Computed values

rhombohedral Au1 Cu2 Sn3(11-20) slab [R-3, no. 148], thickness t = 10.9 Å; r²SCAN+SOC (remark: doubtful: it includes the strain energy of another functional's geometry); E_surf 0.78 J m⁻²
L12-ordered CoPt3(111) slab, thickness t = 8.8 Å; optB86b-vdW (remark: doubtful: it includes the strain energy of another functional's geometry); E_surf 2.03 J m⁻²
cubic Ru1 Sb1 Zr1(110) slab [F-43m, no. 216], thickness t = 11.1 Å; LDA (remark: doubtful: it includes the strain energy of another functional's geometry); E_surf 1.70 J m⁻²
rhombohedral Ga8 Ni6 Zn1(0001) slab [R-3, no. 148], thickness t = 9.7 Å; r²SCAN; E_surf 1.55 J m⁻²
La4InGa2 [R-3m], (10-11) surface, 8.9 Å film; r²SCAN+SOC; E_surf 0.83 J m⁻²
tetragonal Fe1 Sc4 Zn3(110) slab [P4/mmm, no. 123], thickness t = 6.8 Å; HSE (remark: doubtful: it includes the strain energy of another functional's geometry); E_surf 1.26 J m⁻²
Fe5Pt4Pd [P2/m], (110) surface, 9.2 Å film; GGA-PBEsol; E_surf 2.52 J m⁻²
Ta2WMn [Pmma], (001) surface, 8.8 Å film; GGA-PBEsol; E_surf 3.23 J m⁻²
scheelite-type CsTcO4 [I41/a], (001) surface, 13.9 Å film; LDA (remark: doubtful: it includes the strain energy of another functional's geometry); E_surf 0.19 J m⁻²
orthorhombic Bi2 Ge1 Rh3(100) slab [Cmc2_1, no. 36], thickness t = 11.6 Å; LDA (remark: doubtful: it includes the strain energy of another functional's geometry); E_surf 0.98 J m⁻²
tetragonal Al4 Ni1 Rh2 Ru1(110) slab [P4mm, no. 99], thickness t = 10.5 Å; HSE (remark: doubtful: it includes the strain energy of another functional's geometry); E_surf 2.16 J m⁻²
tetragonal Ge1 La1 Ru1(100) slab [P4/nmm, no. 129], thickness t = 12.9 Å; HISS (remark: doubtful: it includes the strain energy of another functional's geometry); E_surf 1.28 J m⁻²